{"formula": "BrCa4ClSb2", "sg": "I-4m2", "case": "ion: Ca, by: vacancy", "xc": "the learned potential PET-MAD (on structures that it relaxed and DFT didn't)", "MLIP energy barrier for calcium migration via the vacancy mechanism [eV]": 0.78, "3D percolation barrier for calcium vacancy hopping, computed with a machine-learning force field (MLFF) [eV]": 1.37}